Calculated properties

DFT-PBEsol predicts that SiGe (space group P21/m, no. 11) (+1% biaxial strain parallel to (001)) has a volume of 21.6 Å³ per atom.
DFT-PBEsol gives hcp Ag (space group P63/mmc) (+3% biaxial strain in the (0001) plane) (remark: doubtful) an energy relative to the unstrained cell of 16.91 meV/atom.
DFT-PBEsol predicts that rock salt TiN has a density of states within about 0.2 eV of the Fermi level of 0.403 states/eV per atom and a mean Fermi velocity of 7.322 10⁵ m/s.
PET-OMat-S (machine-learned potential) predicts that SnCSi2O8 (space group P3m1, no. 156) (at 1.5 GPa) has a volume of 17.5 Å³ per atom.
HSE06@PBE gives a sheet of GeSb2Se2Te2 (remark: doubtful) an electron affinity of 3.85 eV.
PET-OMAD-S (machine-learned potential) predicts that L12 NbRu3 (space group Pm-3m) (at 7.5 GPa) has a shear modulus (Hill average) of 130.2 GPa, a Young's modulus (Hill average) of 342.3 GPa, an elastic constant C11 of 415.7 GPa, an elastic constant C12 of 252.8 GPa, an elastic constant C44 of 178.4 GPa and a Poisson's ratio (Hill average) of 0.314.
DFT-PBE gives a 2D sheet of VSe2 (under an in-plane biaxial strain of +1%) a largest spin moment on one atom of 1.015 μB, an energy relative to the unstrained cell of 2.053 meV/atom and a mean in-plane stress, positive in tension of 1.065 N/m.
PBE+D2 predicts that a 2D sheet of GeSb2Se4 (remark: doubtful) has an ionization potential of 4.84 eV.
PET-OMat-S (machine-learned potential) gives TiO2 (space group P42/nmc) (remark: doubtful: the cell is unstable against strain in DFT) an elastic constant C11 of 226.9 GPa, an elastic constant C12 of 324.6 GPa, an elastic constant C13 of 61.91 GPa, an elastic constant C33 of 141.1 GPa and an elastic constant C44 of -148.3 GPa.
HSE06@PBE gives LaY3O6 (space group R3, no. 146) (-1.5% biaxial strain in (0001), no Poisson relaxation) a calculated band gap of 6.05 eV.
rev-vdW-DF2 gives B2NSb (space group C2/m, no. 12) an energy of formation of 0.08 eV per atom.
SCAN gives TaMoS2Se2 (space group P3m1) (-4.5% biaxial strain in the (0001) plane) a density of states within about 0.2 eV of the Fermi level of 0.457 states/eV per atom.
WC predicts that V4Zn5 (space group I4/mmm) has a density of states within about 0.2 eV of the Fermi level of 0.693 states/eV per atom.
DFT-PBE predicts that ScGaAl2O6 (space group R3) (remark: doubtful: it includes the strain energy of another functional's geometry) has an energy of formation of -2.81 eV per atom.
rev-vdW-DF2 gives GaBNAs (space group P3m1, no. 156) (with the lattice vectors of GaBNP) a density of states within about 0.2 eV of the Fermi level of 0.251 states/eV per atom and a mean Fermi velocity of 9.650 10⁵ m/s.
PET-OMat-S (machine-learned potential) predicts that Cr2AlNbTe6 (space group R3) has a bulk modulus of 37 GPa.